DFT results

- Mg2Pd5ZnB2 in P4/mbm: DFT (r2SCAN) λ$_{dip}$ (reflectance) 550 nm, reflectance at the dip 51 %
- YMg2Sn in P4/mmm: DFT (r2SCAN) λ$_{dip}$ (reflectance) 690 nm, reflectance at the dip 50 %
- Sc$_4$PdIn$_{12}$ in No. 229: DFT (r2SCAN) λ$_{dip}$ (reflectance) 400 nm, reflectance at the dip 57 %
- Cr$_2$MnRu in No. 99: DFT (r2SCAN) λ$_{dip}$ (reflectance) 650 nm, reflectance at the dip 53 %
- Ca$_6$ZnIn$_5$ in No. 65: DFT (r2SCAN) λ$_{dip}$ (reflectance) 520 nm, reflectance at the dip 53 %
- Hf$_2$WAu in No. 123: DFT (r2SCAN) λ$_{dip}$ (reflectance) 580 nm, reflectance at the dip 44 %
- MgHfP2 in R-3m, rhombohedral: DFT (r2SCAN) λ$_{dip}$ (reflectance) 400 nm, reflectance at the dip 27 %
- inverse Heusler Mn$_2$CoSi: DFT (r2SCAN) λ$_{dip}$ (reflectance) 410 nm, reflectance at the dip 50 %
- SrLa5Se6 in C2/m: r2SCAN+rVV10 λ$_{dip}$ (reflectance) 420 nm, reflectance at the dip 7 %
- Y2AgZn3Al4 in P-4m2: DFT (r2SCAN) λ$_{dip}$ (reflectance) 410 nm, reflectance at the dip 53 %
- V4GaAl in P4/mmm: DFT (r2SCAN) λ$_{dip}$ (reflectance) 660 nm, reflectance at the dip 51 %
- Y2PtAl3 in P63/mmc: DFT (r2SCAN) λ$_{dip}$ (reflectance) 720 nm, reflectance at the dip 43 %
- Ni4SnAs3 in Imm2: DFT (r2SCAN) λ$_{dip}$ (reflectance) 440 nm, reflectance at the dip 39 %
- SrCuAuSi2 in I-4m2: DFT (r2SCAN) λ$_{dip}$ (reflectance) 480 nm, reflectance at the dip 37 %
- Zr$_2$PtCu in No. 11: DFT (r2SCAN) λ$_{dip}$ (reflectance) 460 nm, reflectance at the dip 41 %
- LaIrSn in No. 62: DFT (r2SCAN) λ$_{dip}$ (reflectance) 560 nm, reflectance at the dip 42 %